{"formula": "orthorhombic Al₂As₃Ga", "sg": "Pmn2₁", "case": "(100) surface, 8.0 Å thick film", "xc": "r2SCAN+SOC", "electron affinity χ [eV]": 4.09}
{"formula": "orthorhombic silver indium diselenide", "case": "(010) surface, 4.3 Å thick film", "xc": "GGA-PBEsol", "electron affinity χ [eV]": 3.94}
{"formula": "monoclinic Cl₂CsCu₂I", "sg": "P2₁/m", "case": "(100) surface, 7.1 Å thick film", "xc": "HSE", "electron affinity χ [eV]": 1.83}
{"formula": "orthorhombic tellurium dioxide", "sg": "Fdd2", "case": "(100) surface, 9.7 Å thick film", "xc": "r2SCAN+rVV10", "electron affinity χ [eV]": 3.61}
{"formula": "Hf₂S₅SeSn", "case": "neutral Se on the S site (site 2 of 5) in a sheet, simulation box of 27 atoms", "xc": "GGA-PBEsol", "remark": "doubtful", "electron affinity χ [eV]": 5.46}
{"formula": "rhombohedral Cd₂S₃Se₂Zn₃", "sg": "R3m", "case": "(112̄0) surface, 8.0 Å thick film", "xc": "HSE", "electron affinity χ [eV]": 3.71}
{"formula": "monoclinic Se₂TeZn₃", "sg": "Cc", "case": "(010) surface, 18.4 Å thick film", "xc": "GGA-PBEsol", "electron affinity χ [eV]": 3.96}
{"formula": "Ag₂Cl₆Hf", "case": "Pb-on-Ag substitution in a sheet, 1/8 substitution", "xc": "HISS", "electron affinity χ [eV]": 3.58}
{"formula": "rhombohedral AlBiS₂", "sg": "R3̄m", "case": "(112̄0) surface, 7.0 Å thick film", "xc": "HSE", "electron affinity χ [eV]": 4.23}
{"formula": "orthorhombic Ag₂GeS₂Te", "sg": "Imm2", "case": "(010) surface, 11.9 Å thick film", "xc": "HSE", "electron affinity χ [eV]": 4.42}
{"formula": "FeAsSe", "sg": "P21/c", "case": "(010) surface, 11.6 Å film", "xc": "r²SCAN", "electron affinity χ [eV]": 4.69}
{"formula": "CdI2-type vanadium(II) bromide", "sg": "P3̄m1", "case": "2D sheet, 1L nanosheet", "xc": "r2SCAN+D3(BJ)+SOC", "remark": "not the ground state", "electron affinity χ [eV]": 3.03}
{"formula": "monoclinic BaO₃Pd", "sg": "C2/m", "case": "(110) surface, 9.7 Å thick film", "xc": "HSE", "electron affinity χ [eV]": 1.68}
{"formula": "rhombohedral STO", "sg": "R3̄", "case": "(112̄0) surface, 10.7 Å thick film", "xc": "HSE", "electron affinity χ [eV]": 1.48, "observed": "SrTiO3 (Pm-3m): electron affinity 3.9 eV"}
{"formula": "Cs2AgCl", "sg": "Cmcm", "case": "(001) surface, 9.8 Å film", "xc": "GGA-PBEsol", "electron affinity χ [eV]": 1.85}
{"formula": "monoclinic Se₄Sn₃", "sg": "C2/m", "case": "(110) surface, 3.8 Å thick film", "xc": "r2SCAN+D3(BJ)-ATM", "electron affinity χ [eV]": 4.59}
{"formula": "CuSiAsS", "sg": "R3m", "case": "(11-20) surface, 3.8 Å film", "xc": "HISS", "electron affinity χ [eV]": 3.82}
{"formula": "orthorhombic KLi₂Sb", "sg": "Pmmn", "case": "(100) surface, 14.2 Å thick film", "xc": "TASK", "electron affinity χ [eV]": 0.81}
{"formula": "monoclinic Ba₂Li₂S₅Th", "sg": "C2/m", "case": "(010) surface, 8.4 Å thick film", "xc": "HSE", "electron affinity χ [eV]": 2.23}
{"formula": "tetragonal lithia", "sg": "P4₂/mnm", "case": "(001) surface, 13.8 Å thick film", "xc": "LDA", "electron affinity χ [eV]": 2.05}
{"formula": "rhombohedral lithium indium selenide", "sg": "R3̄m", "case": "(101̄0) surface, 5.6 Å thick film", "xc": "r²SCAN", "electron affinity χ [eV]": 4.07}
{"formula": "monoclinic I₆InLu", "sg": "C2", "case": "2D sheet, 1L nanosheet", "xc": "PBEsol+D3", "electron affinity χ [eV]": 4.59}
{"formula": "orthorhombic AlN₂Y", "sg": "Pna2₁", "case": "(010) surface, 10.5 Å thick film", "xc": "GGA-PBEsol", "electron affinity χ [eV]": 1.86}
{"formula": "orthorhombic titanium dichloride", "sg": "Fmm2", "case": "2D sheet, 3-layer-thick film", "xc": "LDA", "electron affinity χ [eV]": 3.61}